Computed values

Task: estimate the HSE06 result for V_Si near the interface of SiO2 on polar 4H-SiC surfaces (interface model 4) (1.3 Å into the 4H-SiC from interface 2, the C face, (000-1), of 4H-SiC against SiO2, at a site bonded to 4 C) (remark: one site in one model; the defect moves or rebonds away from this site).
Answer: net spin magnetic moment in charge state -1 1 Bohr magnetons, shortest C-C distance across the vacancy in charge state -1 1.57 Å and highest Hirshfeld atomic spin density, on C, q = -1 0.49 Bohr magnetons

Q: What does HSE06 give for a regular As-As bond with added S near the interface of Al2O3 on As-terminated In0.5Ga0.5As(001) (1.2 Å into the In0.5Ga0.5As from interface 1, the upper As-terminated (001) face of In0.5Ga0.5As against Al2O3) (remark: one site in one model; the passivant doesn't stay bonded at the defect)?
A: The net spin magnetic moment in charge state 0 is 0.00 Bohr magnetons, the shortest interatomic distance from the S atom to a bonded neighbour, Al, charge state 0 is 2.332 Å and the Q(S) from IAO analysis, charge state 0 is -0.36 e.

Q: What does HSE06 give for O vacancy with 2 added H atoms near the monoclinic HfO2(001)/amorphous SiO2 interface (2.5 Å into the monoclinic HfO2 from interface 1) (remark: one site in one model; the passivant doesn't stay bonded at the defect; its depth differs with its charge)?
A: The net spin magnetic moment in charge state +3 is 1 Bohr magnetons and the highest Hirshfeld atomic spin density, on Hf, q = +3 is 0.33 Bohr magnetons.

Task: estimate the HSE06 result for interstitial hydrogen near the HfO2/Ge(001) heterointerface (7.0 Å into the Ge from interface 1, the upper (001) face of Ge against HfO2, bonded to 2 Ge at charge +1, bonded to 1 Ge at charge -1) (remark: one site in one model).
Answer: net spin magnetic moment in charge state +1 0.00 Bohr magnetons, shortest interatomic distance from the H atom to a bonded neighbour, Ge, charge state +1 1.655 Å and Q(H) from IAO analysis, charge state +1 -0.10 e